gaseous PF2Br, name: bromodifluorophosphine by ωB97M-V//ωB97X-D3(BJ) => ionisation energy (vertical) 10.89 eV